{"formula": "IrPtSi2", "sg": "Pmc21", "xc": "HISS", "computed band gap [eV]": 0.00}